First-principles data

B2 TiRh (Pm-3m) by r2SCAN with spin–orbit coupling (remark: not checked against measurements; the lattice has imaginary phonons at 295 K in one or more functionals) => total Fermi surface area, summed over both spins 55.6 Å⁻², Fermi velocity averaged over the Fermi surface 4.16 ×10⁵ m/s, Fermi-level DOS per atom 1.35 states/(eV atom)
gas-phase reaction Ga(iPr-amd) + H2O → Ga(OH) + HiPr-amd, iPr-amd: N,N'-diisopropylacetamidinato by CCSD(T)//PBE0-D3(BJ) (remark: not checked against measurements; the saddle lies below the separated products; the reactants first form a complex; the barrier from the reactants' complex may be much higher) => enthalpy of activation at 298 K (one step, relative to separated reactants) -14.4 kJ/mol
SiCH3 adsorbate on a Mo/Si-terminated (110) slab of tetragonal MoSi2 by r2SCAN+rVV10//rev-vdW-DF2 (remark: the same calculation in rev-vdW-DF2 missed its lab check) => ΔE_f (vs. CH4(g), SiH4(g), H2(g)) -0.57 eV
an O vacancy near the interface of GeO2 on Ge(001), 4.9 Å into the amorphous GeO2 from interface 2, at a site bonded to 2 Ge, Fermi level at the VBM of Ge, against O2 molecules by HISS (remark: one site in one model; not converged with the cell's size; not checked against measurements) => formation energy (q = +2) 3.49 eV, formation energy (q = +1) 3.44 eV
OH-terminated α-cristobalite SiO2(101) bearing 4.9 single Si–OH groups per square nanometer, surface O atom (bonded to Si, and to Mo of the adsorbate; 0.3 Å below the adsorbate-free surface's top heavy atom) beside the adsorbed product of the step O-MoCl4* + iPrOH → O-MoCl3(OiPr)* + HCl (earlier: MoCl5 binds at O-H and loses Cl as HCl), θ = 0.61 nm⁻² by r2SCAN on r2SCAN+rVV10 geometries (remark: the product may have lower forms) => ground-state Bader charge of O -1.31 e, final-state Bader charge of O, including the core-hole charge -0.81 e
monoclinic hafnia (P21/c), carbon–titanium complex (CO–TiHf), ground-state structure at each charge state q by r²SCAN (remark: not checked against measurements) => lowest eigenvalue of the elastic dipole tensor in charge state -2, with the Fermi level at the VBM (positive for lattice expansion) -2.8 eV, second-largest principal value of the elastic dipole tensor P_ij at q = -2 with the Fermi level at the valence band edge (positive sign for expansion) 2.7 eV, P_1 in the -2 charge state for E_F = E_v (elastic dipole principal values ordered P_1 ≥ P_2 ≥ P_3, positive for dilatation of the crystal) 9.1 eV
Si(100) 2×1 with both atoms of every dimer bearing one F, etch step (*Si)2SiF2 + H(g) → (*Si)SiHF2 + *Si• (H• breaking the Si-Si back bond; once the site has reacted with 1 F2), 1.18 nm^2 surface supercell by RPBE//r2SCAN+rVV10 (remark: not checked against measurements; its electronic state is in doubt) => ΔE (separated reactants → product, best site) -1.26 eV
*CHCCH → *CHC + *CH on the Si-terminated (10-12) facet of TaSi2 by RPBE//rev-vdW-DF2 (remark: not checked against measurements; the surface itself rearranges) => ΔE of reaction with adsorbates at infinite separation -0.20 eV
wurtzite ZnO, (0001) film at +2% biaxial strain by PBEsol (remark: not checked against measurements) => kt² 11.5 %
gas-phase dissociation Sn(nBu)Cl2⁺ → SnCl2⁺ + nBu by ωB97M-V//ωB97X-D3(BJ) (remark: not checked against measurements) => energy of dissociation at 0 K 3.58 eV
adsorbed CH3CH on Al-terminated Al3Ti(110) by rev-vdW-DF2 => shortest C–Al bond length between adsorbate and surface 1.99 Å, shortest C–Ti bond length between adsorbate and surface 2.59 Å, shortest H–Ti bond length between adsorbate and surface 2.02 Å, longest carbon-hydrogen bond length in the adsorbate 1.15 Å, C–C bond distance in the adsorbate 1.54 Å
amorphous In2O3, In atom (neighbours O at 2.02, 2.11, 2.16, 2.20 and 2.47 Å; nearest metal In at 3.12 Å; 2.2 Å from the defect) at an O vacancy (charge +2; the missing O was bonded to 4 In; nearest metals In at 2.2 Å, In at 2.5 Å, In at 2.9 Å, In at 3.0 Å and In at 3.6 Å) by r2SCAN ΔSCF (remark: not checked against measurements; a learned potential made the glass; without the cell's charged background, about 0.2 eV higher per unit of positive charge) => ΔE_B(In 3d) with respect to the pristine-film In average 0.81 eV
gas-phase reaction Pt(MeCp)Me3 + H2 → Pt(MeCp)HMe2 + CH4 by CCSD(T)//PBE0-D3(BJ) (remark: not checked against measurements; oxidative addition wasn't searched) => enthalpy of activation at 298 K (one step, relative to separated reactants) 186.2 kJ/mol
an O vacancy near the interface of SiO2 on relaxed Si0.25Ge0.75(001), 0.1 Å into the Si0.25Ge0.75 from interface 1, total charge 0, reaction: Si-Si + H2O → Si-OH + H-Si by r²SCAN (remark: one path at one site in one model; not checked against measurements) => initial-state energy, E_IS, with the lone neutral site and H2O in the gas phase as the energy zero -0.10 eV, transition-state energy relative to the isolated neutral site and gas-phase H2O 1.97 eV, ΔE_FS vs. neutral site + H2O(g) 0.16 eV
bromellite (beryllium oxide), beryllium–oxygen divacancy (VBe–VO), ground-state structure at each charge state q by HSE06 (remark: not checked against measurements) => formation enthalpy change ΔH_f of the defect (q = -2, E_F = E_VBM) at -1.5% hydrostatic volumetric strain 43 meV, formation enthalpy change ΔH_f of the defect (q = -2, E_F = E_VBM) at +1.5% hydrostatic volumetric strain -56 meV, E_form(ε_biax = -2%) − E_form(ε_biax = 0), (001) plane, q = -2, E_F = E_V -16 meV, E_form(ε_biax = +2%) − E_form(ε_biax = 0), (001) plane, q = -2, E_F = E_V -341 meV, change in defect formation energy at -1% strain under uniaxial stress along [100] for charge state -2, most favorable orientation, Fermi level at the VBM 16 meV, change in defect formation energy at +1% strain under uniaxial stress along [100] for charge state -2, most favorable orientation, Fermi level at the VBM -61 meV
a free-standing (010) film of 10 cation layers cut from β (C2/m) Ga2O3, indexed on a 12.2 × 3.0 × 5.8 Å cell, with 10 H2O taken up on each face per 69 Å² cell by r2SCAN+rVV10 (remark: this method missed its lab check) => E_surf (mean of both faces, relative to the crystal and free H2O at 0 K) -1.1 J/m², integral adsorption energy per H2O, starting from the uncovered film (negative for exothermic uptake) -1.228 eV